Simulation summary

r2SCAN+rVV10 gives the reaction Si* + 2 AlCl3(g) → [2 Al in Si's place, with 2 Cl adsorbed]* + SiCl4(g) at a top Si atom (originally bonded to 4 O) on amorphous SiO2 presenting 1.4 free OH per nm² (lateral cell area of 1.45 nm²) (remark: not checked against measurements; a state may be metastable; another Si also takes a fifth neighbour, which the equation doesn't show; one patch of a glass that a learned potential made; the site is in a strained three-membered ring; the surface is metastable, as it has a lower form) a ΔE of the conversion reaction of -2.56 eV.

ωB97M-V//r2SCAN+rVV10 predicts that the reaction Ni* + GaCl3(g) → [1 Ga in Ni's place, with 1 Cl adsorbed]* + NiCl2(g) at a top Ni atom (originally bonded to 5 O) on clean NiO(100) (lateral cell area of 1.38 nm²) (remark: not checked against measurements) has a ΔE of the conversion reaction of -0.04 eV.